1. Cs2InBiBrCl5 [I4mm, #107]: DFT (PBE) theoretical density 3.596 g/cc, mean nearest-neighbor separation 2.985 Å, unit cell dimension a 8.126 Å, lattice parameter c 11.84 Å, mean interatomic distance between chlorine and its 2 nearest neighbouring atoms 2.878 Å, mean interatomic distance between bromine and its 2 nearest neighbouring atoms 3.049 Å
2. ScIn3O6 [Pc, #7]: DFT (r2SCAN) theoretical density 6.626 g/cc, mean nearest-neighbor separation 2.121 Å, unit cell dimension a 5.481 Å, lattice constant b 5.589 Å, lattice parameter c 9.642 Å, interaxial angle β in the conventional cell 124.5 °
3. KRbNiO2 [Cmcm]: DFT (PBE) theoretical density 3.209 g/cc, mean nearest-neighbor separation 2.148 Å, unit cell dimension a 5.872 Å, lattice constant b 12.97 Å, lattice parameter c 5.848 Å, mean interatomic distance between rubidium and its 5 nearest neighbouring atoms 2.932 Å
4. Ag3Au5Zn8 [Pm-3m, #221]: DFT (PBE) theoretical density 11.78 g/cc, mean nearest-neighbor separation 2.751 Å, unit cell dimension a 6.367 Å, mean interatomic distance between silver and its 8 nearest neighbouring atoms 2.761 Å, mean interatomic distance between gold and its 8 nearest neighbouring atoms 2.755 Å